Calculated properties

- gallium zinc oxide (amorphous, 1 Ga per 2 Zn), O atom (bonded to 1 Ga and 2 Zn at 1.84 to 1.94 Å) (the lower in coupling of 2 such), quenched sample no. 5, free of defects: DFT (r2SCAN) (remark: such values missed their lab check; a learned potential made the glass) ¹⁷O quadrupole coupling C_Q (eQV_zz/h) 5.33 MHz, asymmetry ηQ of the quadrupole coupling tensor 0.15
- (Sc, W) co-doped monoclinic Hf0.5Zr0.5O2 (P21/c) with 12.5% Sc and 6.25% W on the cation sites, zero stress, one Hf13Zr13Sc4W2O64 special quasirandom structure (SQS): HSE06 on r2SCAN+rVV10 geometries (remark: not checked against measurements) calculated E_gap (counting any defect levels) 3.79 eV